Simulation summary

formula  space group  system  method  remark  electron effective mass m* [m₀]
InGa3Al4N8  Cm  +0.5% uniaxial strain along [001]  r2SCAN meta-GGA  -  0.25
cubic perovskite potassium nickel trifluoride  Pm-3m  [110] axis strained uniaxially by -2.4%  mBJ  doubtful  3.11
InGaAl2O6  R3  [11-20] axis strained uniaxially by +1.5%  DFT (PBEsol)  -  0.30
MgZnO2  Cm  [100] axis strained uniaxially by +0.75%  DFT-LDA  -  0.25
Zn4S3Se  P3m1  [0001] axis strained uniaxially by -1%  DFT-LDA  -  0.15
AlB2N3  P63/mmc  -  DFT (PBEsol)  -  0.71
Y3Sc2Ga3N8  Cm  with the lattice vectors of Y3Sc2In3N8  DFT-LDA  -  0.49
GaAl3As3Sb  Ima2  -  DFT (PBEsol)  -  0.14